[PBE0-D3(BJ)//ωB97X-D3(BJ)] gaseous Se(NMe2), name: (dimethylamido)selenium (remark: not checked against measurements): vertical ionization energy = 7.82 eV, adiabatic ionization energy = 7.80 eV, vertical electron affinity (VEA) = 0.78 eV, adiabatic EA = 1.31 eV, anion vertical detachment energy = 1.65 eV
[rev-vdW-DF2] supported Mo_4 cluster on NH2- and NH-covered β-Si3N4(10-10) (4.5 and 4.5 per nm², respectively), lowest-energy structure found, unreacted with the surface (remark: the same calculation in r2SCAN+rVV10 missed its lab check; may include a change of the surface itself; rests on an intact structure that is metastable against reacting with the surface; the program warned about an electronic state): detachment energy of one atom to an isolated adatom = 4.45 eV
[PBEsol on rescaled r2SCAN geometries] TiSi2 [Cmcm], interstitial F, under 1 bar each of HF and H2, if no compound forms (remark: not checked against measurements): log₁₀ ceq (dissolved F atoms per host atom, T = 100 °C) = -50.0, log₁₀ ceq (dissolved F atoms per host atom, T = 400 °C) = -29.8, log₁₀ ceq (dissolved F atoms per host atom, T = 800 °C) = -20.3
[ωB97X-D3(BJ)] gaseous GaHI2, name: hydridodiiodogallium: mode 1 harmonic frequency (6 modes sorted low to high) = 70 cm-1, mode 2 harmonic frequency (6 modes sorted low to high) = 241 cm-1, mode 3 harmonic frequency (6 modes sorted low to high) = 301 cm-1, mode 4 harmonic frequency (6 modes sorted low to high) = 421 cm-1, mode 5 harmonic frequency (6 modes sorted low to high) = 605 cm-1, mode 6 harmonic frequency (6 modes sorted low to high) = 2060 cm-1
[DFT (r2SCAN)] diamond-cubic Ge [Fd-3m], complex formed by an O interstitial and Al on a lattice site, using measured cell parameters, net charge -1 (remark: such values missed their lab check; one k-point can split like atoms by about 0.3 eV): Ge 2p binding energy shift from the defect-free crystal in the initial-state approximation, for one atom 2.5 Å from the defect centre (lower value of 2 site types at this distance) = -0.96 eV, initial-state Ge 2p core-level shift (CLS, binding-energy scale) from pristine bulk for one atom in the shell 2.5 Å from the defect center, higher in value of the shell's 2 site classes = -0.61 eV, average change in germanium 2p binding energy from its perfect-crystal value for 2 atoms 2.9 Å from the defect center (initial-state approximation) = -0.82 eV, initial-state Ge 2p core-level binding energy shift relative to the pristine crystal, averaged over 2 atoms at 3.7 Å from the defect center (lower value of 2 inequivalent site types at that distance) = -0.35 eV, initial-state ΔEB(Ge 2p) w.r.t. perfect crystal (avg. of 2 atoms at r = 3.7 Å from defect center, higher-valued of 2 site types at this r) = -0.22 eV, initial-state Ge 2p core-level shift ΔEB with respect to the perfect crystal for the atom at 3.9 Å from the defect centre = -0.23 eV
[PBEsol ΔSCF on r2SCAN+rVV10 geometries] clean AlN(10-10) surface, C atom (in CH3; bonded to 3 H, and to Al of the surface; one of 2 alike) of reacted InMe3 (split into CH3In (on N) and 2 × CH3 (on Al)), 1.08 nm⁻² coverage (remark: not checked against measurements; other products may be lower): chemical shift ΔEb of the C 1s core level relative to C with 3 H and one In as bonded neighbours in an isolated In(CH3)3 molecule = -1.20 eV
[harmonic transition-state theory on rev-vdW-DF2] the reaction CH2N* → HCN* + H* on Al/Co-terminated CoAl(110) (remark: this method missed its lab check on barriers): lg(k_fwd/s⁻¹) at 200 °C = 5.2, lg(k_fwd/s⁻¹) at 300 °C = 6.6, lg(k_fwd/s⁻¹) at 400 °C = 7.7, log10 of the reverse rate constant in s⁻¹ at 300 °C, per site at unit coverages = 2.0
[rev-vdW-DF2] clean molybdenum (110) surface, ordered monolayer of the phosphonic acid C6H7O3P (R-PO(OH)2 → RPO3* + H2, R = phenyl), grafting density 3.58 molecules/nm², 1 per simulation cell (remark: this kind of calculation missed its lab check): z_max(molecules) − z_max(uncoated surface), excluding H atoms = 7.0 angstrom
[binary-encounter-Bethe (BEB) theory on Hartree-Fock orbitals with an ωB97M-V threshold] gaseous MeCH=NH, name: ethanimine (remark: not checked against measurements): total ionization cross section at an incident electron energy of 100 eV = 7.03 Å², total ionization cross section at an incident electron energy of 200 eV = 5.66 Å², total ionization cross section at an incident electron energy of 500 eV = 3.35 Å², total ionization cross section at an incident electron energy of 1000 eV = 2.04 Å²
[DFT-PBEsol] wurtzite Ga0.75Sc0.25N with B on 8.33% of the cation sites, stress-free, one quasi-random Ga32Sc12B4N48 cell, lowest unconstrained path found for polarization reversal in 48 formula units (remark: not checked against measurements): switching barrier Eb = 66.8 meV per formula unit
[hybrid DFT (HSE06)] an O vacancy with added S near the interface of amorphous Al2O3 on amorphous InGaZnO4, 0.4 Å into the amorphous Al2O3 from interface 2 (remark: one site in one model; includes a wider rearrangement of the stack; an unsure charge correction; a lower structure may be missing; its depth differs with its charge; not checked against measurements): binding energy Eb referenced to an isolated S atom, positive for a bound state, for the Fermi level at the valence band maximum of amorphous InGaZnO4 = 5.17 eV
[optB88-vdW//rev-vdW-DF2] B adatom on Si-terminated tetragonal MoSi2(112) (remark: the same calculation in rev-vdW-DF2 missed its lab check; the surface itself rearranges; an adsorbed atom has sunk below the surface): reaction energy of formation from gaseous BH3 and gaseous H2 = -0.51 eV
[RPBE//r2SCAN+rVV10] amorphous HfO2 surface with an F coverage of 6.7 nm⁻², reaction HfI3* + F* + HI(g) → HfI4* + HF(g) at a top Hf atom (originally bonded to 5 F and 1 O), lateral cell area of 1.19 nm² (remark: not checked against measurements; a state may be metastable; one patch of a glass that a learned potential made; the surface is metastable, as it has a lower form): reaction energy of the ligand's uptake = 0.53 eV
[DFT (r2SCAN)] interstitial Y in amorphous Si3N4, q = +1, average of the lowest-energy sites of the cells (remark: a learned potential made the glass; the guest binds to a flaw of the glass in some cells): net atomic charge of Y from Bader analysis = 2.05 e, spin moment of the whole cell (N↑ − N↓) = 0 μB
[harmonic transition-state theory on RPBE//rev-vdW-DF2] surface reaction Al(CH3)3(ads) + WF6(ads) → Al(CH3)3F(ads) + WF5(ads) on W(110) (remark: an adsorbed state has a lower form, perhaps behind a barrier; no saddle, as the path falls straight to the products; further bonds break past the saddle): log10(kf/s⁻¹) at 200 °C, per site at unit coverages = 12.6, log10(kf/s⁻¹) at 300 °C, per site at unit coverages = 12.8, log10(kf/s⁻¹) at 400 °C, per site at unit coverages = 12.8
[DFT (r2SCAN)] InGaZnO4 in a low-density amorphous state at 5.24 g/cm³, O atom (bonded to 1 In and 2 Ga; 3.75 Å from the defect) at an O vacancy (charge +2; the missing O was bonded to 1 In and 2 Ga; nearest metals Ga at 1.9 Å, Ga at 2.0 Å, In at 2.6 Å, In at 3.0 Å and Zn at 3.5 Å) (remark: such values missed their lab check; a learned potential made the glass): nuclear quadrupole coupling constant C_Q of ¹⁷O = 5.46 MHz, quadrupole asymmetry parameter η = 0.33